orthorhombic Mo₃N₄P [No. 62] / PET-MAD, harmonic, on a structure that the potential relaxed and DFT didn't / lowest Γ-point optical phonon frequency from a machine-learned potential (negative if imaginary) 47 cm⁻¹ / ω_max(Γ) (MLIP, no LO-TO splitting) 870 cm⁻¹ / lowest phonon frequency at cell-doubling wavevectors from a machine-learning potential (negative if imaginary) 27 cm⁻¹ / largest imaginary phonon frequency from a machine-learning potential (given as negative, 0 if none) 0 cm⁻¹ / highest phonon wavenumber calculated with a machine-learning force field 870 cm⁻¹ / average vibrational frequency calculated with a machine-learned force field 408 cm⁻¹
triclinic MgNpO₆Ru [No. 2] / PET-OMat, harmonic, on a structure that the potential relaxed and DFT didn't / lowest Γ-point optical phonon frequency from a machine-learned potential (negative if imaginary) 55 cm⁻¹ / ω_max(Γ) (MLIP, no LO-TO splitting) 723 cm⁻¹ / lowest phonon frequency at cell-doubling wavevectors from a machine-learning potential (negative if imaginary) 27 cm⁻¹ / largest imaginary phonon frequency from a machine-learning potential (given as negative, 0 if none) 0 cm⁻¹ / highest phonon wavenumber calculated with a machine-learning force field 752 cm⁻¹ / average vibrational frequency calculated with a machine-learned force field 346 cm⁻¹
hexagonal Ge₄Rh₂Sr [No. 194] / PET-MAD, harmonic, on a structure that the potential relaxed and DFT didn't / lowest Γ-point optical phonon frequency from a machine-learned potential (negative if imaginary) 36 cm⁻¹ / ω_max(Γ) (MLIP, no LO-TO splitting) 213 cm⁻¹ / lowest phonon frequency at cell-doubling wavevectors from a machine-learning potential (negative if imaginary) 21 cm⁻¹ / largest imaginary phonon frequency from a machine-learning potential (given as negative, 0 if none) 0 cm⁻¹ / highest phonon wavenumber calculated with a machine-learning force field 222 cm⁻¹ / average vibrational frequency calculated with a machine-learned force field 144 cm⁻¹
Pd8Si [Cmcm] / PET-MAD, harmonic, on a structure that the potential relaxed and DFT didn't / lowest Γ-point optical phonon frequency from a machine-learned potential (negative if imaginary) 39 cm⁻¹ / ω_max(Γ) (MLIP, no LO-TO splitting) 362 cm⁻¹ / lowest phonon frequency at cell-doubling wavevectors from a machine-learning potential (negative if imaginary) 21 cm⁻¹ / largest imaginary phonon frequency from a machine-learning potential (given as negative, 0 if none) 0 cm⁻¹ / highest phonon wavenumber calculated with a machine-learning force field 362 cm⁻¹ / average vibrational frequency calculated with a machine-learned force field 154 cm⁻¹